ZrGeTe3Se (P21/m)
functional: r2SCAN+rVV10, averaged at 300 K
average hole effective mass: 0.42 m_e

Li2MgPb3 (P-3m1)
functional: r²SCAN
crystallographic density Dx: 7.72 g/cc
decomposition energy ΔEd (compound minus competing phases): 1 meV atom⁻¹
cohesive energy (E_coh): 2.47 eV atom⁻¹
DOS at the Fermi level: 0.34 per eV per atom

Ba2Pd2I (P63/mmc)
functional: r2SCAN+rVV10
calculated electronic band gap: 0.00 eV

Th2VN3 (Immm)
functional: r2SCAN+rVV10
largest atomic magnetic moment: 1.23 μB
μ0M: 0.00 T
abs((N_↑ − N_↓)/(N_↑ + N_↓)) at EF: 0.0 %
ferromagnetic stabilization energy relative to the lowest competing magnetic order: -85 meV per magnetic atom

Ba2NbO3N (Imm2)
functional: r²SCAN
ΔHf: -2.64 eV atom⁻¹

SrRh2GeSi (I4mm)
functional: GGA-PBEsol
mean atomic volume: 18.0 Å³ per atom

CsSnIBr2 (P4/mbm)
functional: r2SCAN+rVV10
me*: 0.13 m_e

NaTl3Cl4 (Pm-3m)
functional: r²SCAN
net magnetic moment μ: 0.00 μB/atom

Rb6HgSe4 (P63mc)
functional: an optimally tuned hybrid (PBE-based, with a spin-orbit correction)
excess of the minimum direct energy gap over Eg as predicted by the optimally tuned hybrid: 0.00 eV

Hf2TiGeO8 (I-4)
functional: DD-RSH-CAM with spin-orbit coupling
offset of the lowest direct gap above the band gap calculated with DD-RSH-CAM: 0.35 eV

BaPb3Ti4O12 (I4mm), temperature: 300, bands: hse06, carriers: holes, doping: 19
functional: derived from HSE06 and from r2SCAN's bands fitted to HSE06's (with spin-orbit coupling)
calculated band-gap energy (incl. SOC): 3.18 eV

CsTlI2 (P4/mmm)
functional: r2SCAN+rVV10
mean atomic volume: 41.4 Å³ per atom